Task: estimate the HSE06-D3(BJ)//r²SCAN+rVV10 result for (cyclopentadienyl)tris(dimethylamido)hafnium adsorbed on a full inhibitor layer of 2,2,6,6-tetramethyl-3,5-heptanedione (enol) (bound by Hthd + OH* → C11H19O2* + H2O; 1.4 per nm²) on amorphous SiO2 with 4.1×10¹⁴ OH/cm² (cell footprint 1.45 nm²) (remark: not checked against measurements; one patch of a glass that a learned potential made; the reference layer relaxed to a lower form; the slab has a lower form).
Answer: non-dissociative adsorption energy (negative if bound) -0.93 eV

Q: What does HSE06 give for an As dangling bond (backed by three Ga) near the interface of HfO2 on GaAs(110) (1.1 Å into the GaAs from interface 2, the lower (110) face of GaAs against HfO2) (remark: one site in one model; one charge is only metastable; this method failed its lab check on Si and SiC; includes rebonding)?
A: The defect transition level above the valence band of GaAs for charge +1 → 0, without lattice relaxation after the transition is 1.00 eV, the reorganisation energy released in charge state 0 after vertical charge transition from +1 is 1.59 eV and the mass-weighted displacement ΔQ between charge states +1 and 0 is 10.8 amu^½ Å.